- LaRuGe$_3$ (space group I4mm), DFT-r2SCAN optimised crystal structure: LAK Sharvin conductance per unit area through the (001) plane 0.506 ×10¹⁵ S/m², Sharvin conductance per unit area through the (100) plane 0.346 ×10¹⁵ S/m², Sharvin conductance per unit area through the (110) plane 0.335 ×10¹⁵ S/m², Sharvin conductance per unit area through the (101) plane 0.386 ×10¹⁵ S/m², Sharvin conductance per unit area through the (111) plane 0.361 ×10¹⁵ S/m²
- HfBeSi (space group P6$_3$/mmc), DFT-r2SCAN optimised crystal structure: HSE06 Sharvin conductance per unit area through the (0001) plane 0.176 ×10¹⁵ S/m², Sharvin conductance per unit area through the (10$\bar{1}$0) plane 0.172 ×10¹⁵ S/m², Sharvin conductance per unit area through the (11$\bar{2}$0) plane 0.169 ×10¹⁵ S/m², Sharvin conductance per unit area through the (10$\bar{1}$1) plane 0.173 ×10¹⁵ S/m²